compound & space group & system & theory & remark & result \\
\hline
orthorhombic AsK$_2$Tl & Amm2 & - & DFT-HSE06 & - & volume 36.7 Å³/atom \\
tetragonal NbNiRu$_2$ & P4/mmm & (100) in-plane biaxial strain of -3.6% & DFT-HSE06 & - & calculated band gap 0.00 eV \\
cubic As$_3$BiGa$_4$ & P$\bar{4}$3m & - & DFT-HSE06 & - & volume 24.8 Å³/atom \\
orthorhombic NaAuO$_2$ (sodium aurate) & Cmcm & - & DFT-r2SCAN & doubtful: it includes the strain energy of another functional's geometry & energy of formation -0.89 eV/atom \\
trigonal CaF$_6$InV & P312 & [0001] axis strained by +2%, remaining dimensions unchanged & TASK & - & density of states within about 0.2 eV of the Fermi level 0.660 states/eV per atom; spin polarisation near the Fermi level 100 %; largest spin moment on one atom 1.993 μB \\
cubic HgIn$_4$Pd & Fd$\bar{3}$m & - & DFT-r2SCAN & - & density 8.724 g/cm³; mean distance to the nearest neighbour 2.797 Å; lattice constant a 13.26 Å \\
monoclinic AsP$_2$SeY$_4$ & P2/m & - & r²SCAN+SOC & - & energy of formation -1.99 eV/atom \\
TiIrSi & Pnma & - & rSCAN & - & density of states within about 0.4 eV of the Fermi level 0.599 states/eV per atom \\